Calculations on a neutral Hf vacancy (V(Hf)) (site 1 of 2) in Hf₃GeO₈ [P2/m, no. 10] (24-atom supercell, referenced to the pure elements) with MS-PBEl (remark: doubtful: it includes the strain energy of another functional's geometry) yield a defect formation energy of 15.8 eV.
With GGA-PBEsol, we obtain for the (100) surface of RbAuS2 [Cmcm] (8.5 Å film) a valence band maximum below the vacuum level of 4.4 eV.
With DFT-LDA, we obtain for Ta substituting for Mo (Ta(Mo)) in molybdenum oxytrichloride (MoOCl₃) [P2₁/c, no. 14] (1 out of 8) a total spin magnetic moment of the cell of 7 Bohr magnetons and a largest single-site spin moment (m_max) of 0.780 Bohr magnetons.
Calculations on a (101̄0) slab of strontium copper silicide (SrCu₃Si₂) [P6₃/mmc, no. 194] (7.0 Å thin film) with optPBE-vdW yield a work function of 4.2 eV.
With GGA-PBEsol, we obtain for a neutral Al-on-In antisite (site 4 of 4) in In4GaAl2As7 [R3m] (42-atom cell, from the pure elements) a defect formation energy of -0.6 eV.
With PET-OMat-S (machine-learned potential), we obtain for intermetallic RhCo [P3̄m1, no. 164] (remark: without LO-TO splitting) a highest Γ-point phonon frequency of 257 cm^-1.
With GGA-PBEsol, we obtain for a (010)-oriented film of ytterbium palladium silicide (YbPd₂Si) (≈10 Å thick, Pd → Au substitution at the outermost Pd sites) an average distance from each atom to its closest neighbor of 2.538 Å, a vertical distance between the top and bottom atoms of 9.576 Å and a separation between a replacement atom and the closest atom in the rest of the thin film of 2.469 Å.
Calculations on Ge substituting for As (site 1 of 3) in Al5As3Sb2 [R3m] (1 in 21) with HSE06 hybrid DFT (remark: doubtful) yield a substitution energy of 1.9 eV.